Simulation summary

| compound | symmetry | system | functional | a [Å] | unit cell dimension c [Å] | D_calc [g/cm3] | average nearest-neighbour interatomic distance [Å] | shortest Se–X distance (X in the first shell) [Å] | first-shell Se bond distance (max.) [Å] |
|---|---|---|---|---|---|---|---|---|---|
| hexagonal MoReSe4 | P-6m2 | at 6 GPa | rev-vdW-DF2 | 3.215 | 12.33 | 8.999 | 2.520 | 2.515 | 2.524 |